Calculated properties

When a tantalum-for-hafnium substitution paired with a zirconium-for-hafnium substitution in hafnium(IV) oxide (Pca2$_{1}$) (charge -1, spin 1, about C1 symmetry, nucleus: Hf with 7 O at 2.05 to 2.23 Å, 3.42 Å from the atom with the most spin) is calculated with PBEsol on HSE06 geometries (remark: the electron may be partly the host's own), the integrated spin magnetization in the atom's Voronoi volume is 0.021 electrons. When the etch step (*O)2SiF2 + ClF3(g) → (*O)SiF3 + *OClF2 (ClF3 breaking the Si-O back bond) on a-SiO$_{2}$ (4.1 F/nm²) (Si site with initial bond lengths Si-F 1.56, 1.58 Å and Si-O 1.60, 1.61 Å, breaking the 1.61 Å bond, 1.45 nm² cell) is calculated with HSE06-D3(BJ)//r²SCAN+rVV10 with a ωB97M-V cluster correction (remark: r2SCAN+rVV10 missed its lab check on barriers; a lower path may exist; one patch of a glass that a learned potential made; one site of one small amorphous model; the surface is metastable, as it has a lower form), the E$_{a}$ (from the adsorbed state) is 1.06 eV, the E(TS) − E(separated reactants) is 0.68 eV, the energy barrier for the reverse reaction is 0.77 eV and the overall forward barrier (maximum energy rise between any two states in reaction order) is 1.06 eV.